{"formula": "Ga3ZnU2", "sg": "P63/mmc, #194", "xc": "derived from the RPA on the volume (on r2SCAN's orbitals)", "density calculated in the random-phase approximation [g/cc]": 11.59}
{"formula": "InBiO3", "sg": "P-1, #2", "xc": "derived from the RPA on the volume (on r2SCAN's orbitals)", "density calculated in the random-phase approximation [g/cc]": 8.48}
{"formula": "Si3O4N2H2", "sg": "C2/c, #15", "xc": "derived from the RPA on the volume (on r2SCAN's orbitals)", "density calculated in the random-phase approximation [g/cc]": 2.46}
{"formula": "AlCo4", "sg": "I4/m, #87", "xc": "derived from the RPA on the volume (on r2SCAN's orbitals)", "density calculated in the random-phase approximation [g/cc]": 7.64}